DFT results

We ran DFT-r2SCAN on monoclinic Bi2InSe4Cl (No. 12) (remark: doubtful: it relaxed to a cell whose proportions differ from the given one's by over 8%) and found that its bulk modulus B is 27 GPa.
We ran SevenNet-0 (machine-learned potential) on tetragonal BaScGeF (No. 129) and found that its bulk modulus B is 57 GPa.
When CO2 (Pa-3) is calculated with r2SCAN+rVV10, the bulk modulus B is 14 GPa. In the lab, it shows a bulk modulus of 6 GPa (I, high-pressure phase, zero-pressure value).
We ran EAM (force field) on tetragonal ZrTiCo2 (No. 131) and found that its bulk modulus B is 132 GPa.
When Ta5V4Co (P4/mmm) is calculated with PET-OMat-S (machine-learned potential), the bulk modulus B is 181 GPa.
When trigonal Cd4SeTe3 (No. 156) is calculated with SevenNet-0 (machine-learned potential), the bulk modulus B is 36 GPa.
When tetragonal CaMgGa2Al (No. 119) is calculated with MACE-MPA-0 (machine-learned potential), the bulk modulus B is 49 GPa.
When rhombohedral Nb3Ru4Al (No. 166) is calculated with DFT-PBEsol, the bulk modulus B is 252 GPa.
When tetragonal Cu4S3Se (No. 115) is calculated with MACE-MPA-0 (machine-learned potential), the bulk modulus B is 73 GPa.
We ran SevenNet-l3i5 (machine-learned potential) on tetragonal HfZrTi2V2Ru2 (No. 115) (with the lattice vectors of HfZrTi2Mn2Ru2) and found that its bulk modulus B is 193 GPa.
When PtNiSi (P4/nmm) is calculated with DFT-r2SCAN, the bulk modulus B is 231 GPa.
When tetragonal Mg3ZnN2O (No. 123) is calculated with DFT-PBEsol, the bulk modulus B is 126 GPa.
We ran DFT-HSE06 on orthorhombic Ba3Zn2Ge2 (No. 71) and found that its bulk modulus B is 32 GPa.
When cubic Ba2CdSeO6 (No. 225) is calculated with vdW-DF-cx, the bulk modulus B is 114 GPa.
We ran MACE-MPA-0 (machine-learned potential) on trigonal VCo4Si5 (No. 156) and found that its bulk modulus B is 160 GPa.
When orthorhombic ZrRhPdAg (No. 47) (with the lattice vectors of ZrRhPdCu) is calculated with DFT-r2SCAN, the bulk modulus B is 255 GPa.
When rhombohedral CsRbBr2F4 (No. 166) is calculated with DFT (LDA) (remark: doubtful: it relaxed to a cell whose proportions differ from the given one's by over 8%), the bulk modulus B is 38 GPa.
We ran PET-OMAD-S (machine-learned potential) on tetragonal Zr5TaSi4 (No. 83) and found that its bulk modulus B is 131 GPa.
We ran MACE-MPA-0 (machine-learned potential) on Zn7InN2 (P4/mmm) and found that its bulk modulus B is 76 GPa.
We ran PET-OMat-S+D3(BJ) (machine-learned potential) on orthorhombic Be5STe4 (No. 44) and found that its bulk modulus B is 66 GPa.
We ran PET-OMat-S (machine-learned potential) on monoclinic Ga5AlN4As2 (No. 8) and found that its bulk modulus B is 110 GPa.
When trigonal MgCd4Zn3S8 (No. 156) is calculated with MACE-MPA-0 (machine-learned potential), the bulk modulus B is 56 GPa.
When tetragonal Ag4MoTe4 (No. 121) is calculated with PET-OMat-S (machine-learned potential), the bulk modulus B is 33 GPa.
We ran DFT-PBEsol on trigonal K2NiCoH6 (No. 164) and found that its bulk modulus B is 33 GPa.